Computed values

PBEsol on r2SCAN+rVV10 geometries run on substrate-free HfO2 film 5 cation layers thick, cut parallel to the (101) plane of the tetragonal P42/nmc crystal, Miller indices referred to a 3.6 × 3.6 × 5.2 Å cell, under -1.5% biaxial strain, clean surfaces (remark: not checked against measurements) finished: surface formation energy (mean of both faces, relative to the equally strained crystal) = 1.13 J/m^2, formation energy from unstrained monoclinic (P21/c) bulk = 447.9 meV per cation, relative energy of the identically strained bulk counterpart (unstrained monoclinic P21/c bulk taken as zero) = 142.9 meV per cation, absolute difference in E_vac between the top and bottom surfaces = 0.00 eV